Computed values

r2SCAN meta-GGA run on hexagonal Al6Sc2Y in P6/mmm finished: calculated band gap = 0.00 eV
TM run on NbV2SiC4 in P3m1 (remark: doubtful: it includes the strain energy of another functional's geometry) finished: heat of formation = 0.08 eV/atom
HSE06 hybrid DFT run on wolframite-type InVO4 in P2/c finished: calculated band gap = 3.04 eV
HSE12s run on orthorhombic Cu4CdCaO6 in Pmm2, +3% (100) biaxial strain finished: calculated band gap = 0.00 eV
rSCAN run on Rb2NaP in P63/mmc finished: heat of formation = -0.32 eV/atom
vdW-DF3-opt1 run on trigonal KGeP in P3m1 finished: heat of formation = -0.35 eV/atom
r2SCAN meta-GGA run on trigonal InLiRbCsH6 in P3m1, -1.6% (0001) biaxial strain finished: ΔE vs. the undeformed cell = 1.331 meV per atom, average in-plane stress (σ_xx + σ_yy)/2 (tensile > 0) = -0.808 GPa
r2SCAN meta-GGA run on orthorhombic InBiZnS4 in Imma finished: electron band mass = 0.23 m₀
GLLB-SC run on trigonal Ti3HfSi2C6 in P3m1, -1.5% (0001) biaxial strain finished: calculated band gap = 1.44 eV
r2SCAN meta-GGA run on rhombohedral Zn4BeSe5 in R3m finished: volume = 21.6 Å^3/atom
r2SCAN meta-GGA run on tetragonal Co2TaB2 in I4/mmm, -2.25% biaxial strain in (110), no Poisson relaxation finished: ⟨d_NN⟩ = 2.022 Å, minimum first-shell distance around Ta = 2.484 Å, distance from Ta to its farthest first-shell neighbor = 2.643 Å
PET-MAD-S 1.6+D3(BJ) (machine-learned potential) run on monoclinic Ga2InScN4 in P2/m, +2% strain applied along the [001] axis finished: ΔE vs. the undeformed cell = 4.074 meV per atom, uniaxial stress (+ tensile, − compressive) = 5.964 GPa
DFT (PBEsol) run on ScAg3As2O8 in C2/m, +2% uniaxial strain along [010] (remark: doubtful: two programs disagree under PBEsol) finished: calculated band gap = 0.82 eV
MACE-MPA-0 (machine-learned potential) run on triclinic GaInZnTe2S2 in P1 finished: heat of formation = -0.52 eV/atom
HISS run on BaV2O6 in Pbam (remark: without LO-TO splitting) finished: highest-frequency Γ mode without LO–TO splitting = 1078 cm^-1
DFT-LDA run on monoclinic GaCsSe2 in C2/c, under 2 GPa finished: volume = 28.3 Å^3/atom